HSE06 on r2SCAN geometries predicts that the recoil ejection of Si from the surface of bare Si0.5Ge0.5(100), with buckled dimers (p(2×2)) (kick along the outward normal to the Si atom, which has 3 Si-Ge bonds to the surface and lies 0.88 Å below the highest atom, 1.22 nm² cell at 0 K) (remark: not checked against measurements) has a neutral Si removal energy at frozen geometry of 6.00 eV.
PBEsol on r2SCAN geometries gives the recoil ejection of HCl from the surface of α-quartz SiO2(0001) with 9.7 geminal silanols per nm², then modified (added HCl: 0.7 per nm²) (kick along the outward normal to the group HCl as a whole, which has no covalent bonds to the surface and whose Cl is outermost, 1.44 nm² cell at 0 K) (remark: not checked against measurements) an unrelaxed binding energy of HCl (cost of removal as a neutral unit, all atoms fixed) of 0.62 eV.
PBEsol on r2SCAN geometries gives the recoil ejection of H from the surface of Si(100)-(2×1), with one NH2 and one H on each dimer, and every NH2 on the same side of the row (kick along the outward normal to the H atom, which has 1 H-N bond to the surface and is outermost, 1.18 nm² cell at 0 K) (remark: the same calculation in r2SCAN missed its lab check on differences between elements' cohesive energies) a neutral H removal energy at frozen geometry of 4.79 eV.